{"compound": "Ni₂In₃", "space_group": "P3̄m1", "system": "(0001) surface, 15.7 Å thick", "method": "MACE-MPA-0 (machine-learned potential)", "surface energy [J/m2]": 0.89}
{"compound": "wurtzite HgS", "system": "neutral Arᵢ defect, 36-atom supercell, S-rich conditions", "method": "DFT (PBEsol)", "defect formation energy [eV]": 2.14}
{"compound": "ScInN2", "space_group": "R-3m", "system": "(11-20) surface, 9.9 Å film", "method": "DFT (PBE)", "ionization energy [eV]": 4.25}
{"compound": "As₂S₃", "space_group": "C2/m", "system": "neutral V(As) defect (3-fold site), 30 atoms per supercell", "method": "PBE+D3(BJ)", "mean outward shift of the defect site's first shell of neighbours [Å]": 0.085, "largest shift of a host atom [Å]": 0.272}
{"compound": "bcc Fe", "space_group": "Im3̄m", "system": "(110) surface, 16.0 Å thick", "method": "DFT (PBEsol)", "remark": "doubtful: it includes the strain energy of another functional's geometry", "surface energy [J/m2]": 2.88, "measured": "Fe (Im-3m): mean surface energy 1.95 J/m² (in ultra high vacuum or helium)"}
{"compound": "ScCu₂InO₄", "space_group": "P3̄m1", "system": "Mg(Cu) defect, 25% Mg substitution", "method": "LDA (VWN)", "calculated gap between filled and empty levels [eV]": 0.000}
{"compound": "BaSr₂Ti₃O₉", "space_group": "P4/mmm", "system": "neutral V(Ti) defect (site 1 of 2), 30 atoms per supercell", "method": "DFT (r2SCAN)", "net spin moment of the cell [μB]": 3.961}
{"compound": "SrCaMg2O8", "space_group": "P-1", "method": "DFT (PBEsol)", "hole mass (harmonic mean over directions) [m_e]": 1.354, "shear modulus (Hill average) [GPa]": 37.80, "Young's modulus (Hill average) [GPa]": 101.7, "highest zone-centre vibration of the computed cell [cm⁻¹]": 911.7, "energy of mixing from CaMgO4 and SrMgO4 in the P21/c structure [meV/atom]": 3.119, "Poisson's ratio (Hill average)": 0.345}
{"compound": "SrSnS₃", "space_group": "Pnma", "method": "DFT (PBEsol)", "lattice constant a [Å]": 8.124, "lattice constant b [Å]": 3.871, "lattice constant c [Å]": 14.11}
{"compound": "chalcopyrite CuInSe2", "space_group": "I-42d", "system": "(110) surface, 4.2 Å film", "method": "DFT (PBE)", "electron affinity [eV]": 4.09, "measured": "CuInSe2 (I-42d): electron affinity 4.58 eV"}
{"compound": "ordered Sn₀.₂₅Ge₀.₇₅S", "system": "free-standing 2D crystal", "method": "DFT (PBE)", "energy of mixing from GeS and SnS as such sheets [meV/atom]": 4.983}
{"compound": "In₂S₂Se", "space_group": "Cc", "system": "Br(S) defect (site 2 of 2), 12.5% Br substitution", "method": "PBE+D3", "remark": "doubtful", "density of states within about 0.4 eV of the Fermi level [states/eV per atom]": 0.179}
{"compound": "chalcopyrite ZnGeP2", "space_group": "I-42d", "method": "DFT (r2SCAN)", "energy of formation [eV/atom]": -0.29, "measured": "formation enthalpy -96.7 kJ/mol"}
{"compound": "AlN", "space_group": "F4̄3m", "system": "(110) surface, 10.8 Å thick", "method": "DFT (r2SCAN)", "ionization energy [eV]": 5.81, "measured": "AlN (P63mc): ionisation energy 9.5 eV (air-exposed epitaxial film, unchanged after sputter and anneal, synchrotron ARUPS)"}
{"compound": "alpha-quartz SiO₂", "space_group": "P3₂21", "system": "(0001) surface, 5.5 Å thick", "method": "PBE+D3", "remark": "doubtful: it includes the strain energy of another functional's geometry", "surface energy [J/m2]": 2.33, "measured": "SiO2 (quartz, P3121): mean surface energy 0.78 J/m² (powder)"}
{"compound": "ordered Hf₀.₂₅Zr₀.₇₅O₂", "space_group": "Pmm2", "method": "DFT (PBEsol)", "lattice constant a [Å]": 3.578, "lattice constant b [Å]": 7.154, "lattice constant c [Å]": 5.163}
{"compound": "GaAl3O6", "space_group": "R3", "system": "neutral Al vacancy (site 3 of 3), 40-atom cell", "method": "DFT (PBE)", "net spin moment of the cell [μB]": 3, "largest spin moment on one atom [μB]": 0.465}
{"compound": "Al₃P₂As", "space_group": "Cm", "method": "DFT (PBE)", "density [g/cm³]": 2.768, "mean distance to the nearest neighbour [Å]": 2.401, "lattice constant a [Å]": 20.51, "lattice constant b [Å]": 3.951, "lattice constant c [Å]": 6.839, "β of the conventional cell [°]": 109.4}
{"compound": "ordered Ga₀.₅Al₀.₅P", "space_group": "P3m1", "system": "neutral Gaᵢ defect, pure-element reservoirs, 36-atom supercell", "method": "DFT (PBEsol)", "defect formation energy [eV]": 2.57}
{"compound": "HfTi₂VO₈", "space_group": "P2", "system": "La(Hf) defect, 1 of 4 replaced", "method": "B3LYP", "remark": "doubtful", "calculated widest gap near the Fermi level [eV]": 1.053}
{"compound": "PdNi5", "system": "(100) film, about 8 Å thick ({110} on the underlying cubic axes), with Co for the outermost Ni", "method": "DFT (r2SCAN)", "work function [eV]": 4.36}
{"compound": "Heusler MnNi₂Sb", "system": "(110) surface, 8.4 Å thick", "method": "DFT (LDA)", "remark": "doubtful: it includes the strain energy of another functional's geometry", "surface energy [J/m2]": 1.30}
{"compound": "NaCuSe", "space_group": "P4/nmm", "system": "neutral V(Na) defect, 24 atoms per supercell", "method": "DFT (r2SCAN)", "mean outward shift of the defect site's first shell of neighbours [Å]": -0.039, "largest shift of a host atom [Å]": 0.102}
{"compound": "Pd2Ni2AuIn5", "space_group": "Pm", "method": "DFT (PBEsol)", "density of states within about 0.4 eV of the Fermi level [states/eV per atom]": 0.421}